First-principles data

Compound  Symmetry  Case  Method  Result
β-HfMo2O8  C2/c  -  HSE06  calculated least direct gap 4.45 eV; calculated band gap with spin-orbit coupling 4.36 eV
Ba3Sr3Bi2N2  P63/mmc  (10-12) surface  r2SCAN+rVV10  surface energy 0.7 J/m²